Simulation summary

According to r²SCAN, Rb2LiYbF6 [Fm-3m] has an electron DOS mass mde of 21 m_e, a Nc at 300 K of 2.4e+21 cm⁻³, an energy offset of the next same-spin conduction band of 4.92 eV, an opposite-spin CB edge relative to the overall CB minimum of 4.95 eV, a density-of-states mass md* for holes of 36 m_e and a valence band effective density of states Nv at 300 K of 5.3e+21 cm⁻³.

According to r²SCAN, BaPb2IF5 [P4/nmm] has an electron DOS mass mde of 0.46 m_e, a Nc at 300 K of 7.8e+18 cm⁻³, a CB1–CB2 separation of 0.38 eV, a mh of 1.0 m_e, a density-of-states mass md* for holes of 4.0 m_e and a valence band effective density of states Nv at 300 K of 2e+20 cm⁻³.

At the r2SCAN+U level, SrBiFeO4 [P21/m] shows an electron DOS mass mde of 3.8 m_e, a Nc at 300 K of 1.9e+20 cm⁻³, an energy offset of the next same-spin conduction band of 0.17 eV, a mh of 11 m_e, a density-of-states mass md* for holes of 12 m_e and a valence band effective density of states Nv at 300 K of 9.9e+20 cm⁻³.

At the r2SCAN+rVV10 level, PbMg3Br8 [R-3m] shows an electron DOS mass mde of 1.5 m_e, a Nc at 300 K of 4.8e+19 cm⁻³, a CB1–CB2 separation of 0.16 eV, a mh of 1.4 m_e, a density-of-states mass md* for holes of 6.4 m_e and a valence band effective density of states Nv at 300 K of 4e+20 cm⁻³.

At the r²SCAN level, Bi3In5O12 [Ia-3d] shows an electron DOS mass mde of 7.8 m_e, a Nc at 300 K of 5.5e+20 cm⁻³, a CB1–CB2 separation of 0.00 eV, a mh of 3.6 m_e, a density-of-states mass md* for holes of 4.4 m_e and a valence band effective density of states Nv at 300 K of 2.3e+20 cm⁻³.

At the r²SCAN level, KBeH3 [P21/c] shows an electron DOS mass mde of 1.4 m_e, a Nc at 300 K of 4.1e+19 cm⁻³, a CB1–CB2 separation of 0.08 eV, a mh of 1.2 m_e, a density-of-states mass md* for holes of 1.3 m_e and a valence band effective density of states Nv at 300 K of 3.6e+19 cm⁻³.

According to r²SCAN, Ta4Pt5Sn5 [I-4] has an electron DOS mass mde of 2.1 m_e, a Nc at 300 K of 7.5e+19 cm⁻³, a CB1–CB2 separation of 0.02 eV, a mh of 1.5 m_e, a density-of-states mass md* for holes of 4.3 m_e and a valence band effective density of states Nv at 300 K of 2.2e+20 cm⁻³.

According to r²SCAN, Ca2BiHfO6 [R3] has an electron DOS mass mde of 8.4 m_e, a Nc at 300 K of 6.1e+20 cm⁻³, an energy offset of the next same-spin conduction band of 3.77 eV, a mh of 4.4 m_e, a density-of-states mass md* for holes of 8.4 m_e and a valence band effective density of states Nv at 300 K of 6.1e+20 cm⁻³.

According to r2SCAN+rVV10, C14H21N3OS [P-1] has an electron DOS mass mde of 4.7 m_e, a Nc at 300 K of 2.5e+20 cm⁻³, a CB1–CB2 separation of 0.08 eV, a mh of 9.2 m_e, a density-of-states mass md* for holes of 6.0 m_e and a valence band effective density of states Nv at 300 K of 3.7e+20 cm⁻³.

At the r2SCAN+rVV10 level, C17H16O [P2_1] shows an electron DOS mass mde of 3.0 m_e, a Nc at 300 K of 1.3e+20 cm⁻³, a CB1–CB2 separation of 0.09 eV, a mh of 21 m_e, a density-of-states mass md* for holes of 12 m_e and a valence band effective density of states Nv at 300 K of 1e+21 cm⁻³.

At the r2SCAN+U+rVV10 level, Na2TlCrBr6 [R3] shows an electron DOS mass mde of 2.2 m_e, a Nc at 300 K of 8.1e+19 cm⁻³, an energy offset of the next same-spin conduction band of 0.09 eV, an opposite-spin CB edge relative to the overall CB minimum of 1.51 eV, a mh of 3.1 m_e and a density-of-states mass md* for holes of 7.3 m_e.

According to r²SCAN, ThSF2 [Pmmn] has an electron DOS mass mde of 12 m_e, a Nc at 300 K of 1.1e+21 cm⁻³, a CB1–CB2 separation of 0.00 eV, a mh of 0.69 m_e, a density-of-states mass md* for holes of 0.86 m_e and a valence band effective density of states Nv at 300 K of 2e+19 cm⁻³.

According to r2SCAN+rVV10, SiS2 [C2] has an electron DOS mass mde of 2.8 m_e, a Nc at 300 K of 1.2e+20 cm⁻³, a CB1–CB2 separation of 0.16 eV, a mh of 1.7 m_e, a density-of-states mass md* for holes of 1.8 m_e and a valence band effective density of states Nv at 300 K of 6.2e+19 cm⁻³.

According to r²SCAN, K5NpO4(O2)2 [I-4] has an electron DOS mass mde of 32 m_e, a Nc at 300 K of 4.5e+21 cm⁻³, a CB1–CB2 separation of 0.63 eV, a mh of 22 m_e, a density-of-states mass md* for holes of 21 m_e and a valence band effective density of states Nv at 300 K of 2.4e+21 cm⁻³.

According to r²SCAN, K2TlZn2F7 [I4/mmm] has an electron DOS mass mde of 0.63 m_e, a Nc at 300 K of 1.3e+19 cm⁻³, a CB1–CB2 separation of 0.70 eV, a mh of 1.7 m_e, a density-of-states mass md* for holes of 4.5 m_e and a valence band effective density of states Nv at 300 K of 2.4e+20 cm⁻³.

At the r2SCAN+rVV10 level, LiBaCeTe3 [Cmcm] shows an electron DOS mass mde of 0.62 m_e, a Nc at 300 K of 1.2e+19 cm⁻³, an energy offset of the next same-spin conduction band of 0.18 eV, a density-of-states mass md* for holes of 30 m_e, a valence band effective density of states Nv at 300 K of 4.2e+21 cm⁻³ and an energy separation to the next valence band of the same spin of 0.00 eV.